First-principles data

crystal; space group; case; method; remark; result; expt.
ordered Na₀.₅Li₀.₅NbO₃; R3; substitutional nitrogen impurity at the oxygen site (site 1 of 2), on 1 of 24 sublattice sites; PBEsol; -; "unit-cell edge length a 5.285 Å; length of lattice vector c 14.87 Å; d_avg (doped site to nearest atom) 1.989 Å; volumetric strain based on volume per atom 0.481 %"; -
NbTaC2; P4/mmm; (110) surface, 4.5 Å film; PBEsol; -; mean density of states in a window of roughly ±0.2 eV centred on E_F 0.357 states/eV per atom; -
HfZr3O8; Pmm2; neutral O vacancy (site 5 of 6), 24-atom cell, from the pure elements; PBEsol; -; defect formation energy 6.16 eV; -
Sn; Fm-3m; (110) surface, 8.5 Å film; PBE; -; surface energy 0.33 J m-2; Sn (I41/amd): mean surface energy 0.685 J/m² (at the melting point)
hexagonal iron(II) selenide; P6₃/mmc; -; PBE; -; "unit-cell edge length a 3.827 Å; length of lattice vector c 5.019 Å"; a = 3.6, c = 5.9 Å (NiAs type, given for 50-53 at% Se)
YSc4N5; I4/m; (110) surface, 5.1 Å film; PBEsol; -; calculated minimum direct band gap 1.242 eV; -
(100) LiBGeO₄ surface; I4̄; 11.3 Å thick film; PBEsol; -; conduction band minimum below the vacuum level 3.69 eV; -
Na₂LiSbO₄; P6̄m2; substitutional zinc impurity at the lithium site, ε_biaxial = -1%, strain plane (0001) in the ordered-cell basis, doping level 1/4; PET-OMAD-S (machine-learned potential); -; substitutional energy -0.61 eV; -
(112̄0) KNdO₂ surface; R3̄m; 7.2 Å thick film; PBE; -; magnetic moment per atom 0.75 Bohr magnetons per atom; -
zirconium nitride bromide; -; two-dimensional (2D) nanosheet; r2SCAN; -; "calculated largest gap near E_F 2.250 eV; calculated energy gap between occupied and unoccupied states 2.250 eV"; -
aluminium sulfide; Cc; substitutional nitrogen impurity at the sulfur site (site 3 of 3), on 1 of 18 sublattice sites; HSE06; doubtful; calculated largest gap near E_F 1.861 eV; undoped Al2S3 (wurtzite): band gap 4.1 eV (298 K)
HfZrS4; P2/m; sheet, 2 layers; PBEsol; -; conduction band minimum below the vacuum level 5.41 eV; -
TaNbN2; P-6m2; (11-20) surface, 8.9 Å film; r²SCAN+SOC; doubtful: it includes the strain energy of another functional's geometry; surface energy 2.78 J m-2; -
CdZn₂In₂O₆; R3m; neutral indium on the cadmium site, 44-atom host supercell, chemical potentials taken from the elemental phases; r2SCAN; -; defect formation energy -0.76 eV; -
2H-WTe2; P63/mmc; sheet, 3 layers; HSE06@PBE; -; calculated electronic band gap 1.32 eV; WTe2 (1T', 6-layer polytype): band gap 0.06 eV (quantum spin Hall monolayer on bilayer graphene/6H-SiC, ARPES)
TlGaSeTe; R3m; two-dimensional (2D) nanosheet, layer count 2; rev-vdW-DF2; doubtful; ionisation energy 6.08 eV; -